First-principles data

r2SCAN+rVV10 gives the (100) facet of Er4O4S3 (space group Amm2) a surface energy of 1.4 J/m2.

r2SCAN gives the (100) facet of Tb4N3 (space group I4/mmm) a surface energy of 1.0 J/m2.

r2SCAN gives the (001) facet of BaIr2In5 (space group Immm) a surface energy of 0.8 J/m2.

r2SCAN gives the (101) facet of CoPdSn4 (space group P4/mmm) a surface energy of 0.7 J/m2.

r2SCAN gives the (10-1) surface of Ag2B2TeS3 (space group C2) a surface energy of 0.3 J/m2.

r2SCAN+rVV10 predicts that the (103) facet of CdIn2SnAs4 (space group I-42m) has a surface energy of 0.7 J/m2.

r2SCAN+rVV10 gives the (001) facet of TaRu2 (space group I4/mmm) a surface energy of 2.7 J/m2.

r2SCAN gives the (111) surface of Li8SrAl4 (space group I4/mmm) a surface energy of 0.7 J/m2.